Calculated properties

## gaseous Hf(N(CH3)2)4, 10 Pa in 100 Pa of N2
unimolecular rate theory on ωB97M(2)//PBE0-D3(BJ) results
remark: the same calculation in ωB97M-V missed its lab check on main-group rates
log10 of the summed rate of all one-step unimolecular decomposition pathways in s⁻¹ at 400 °C: -0.6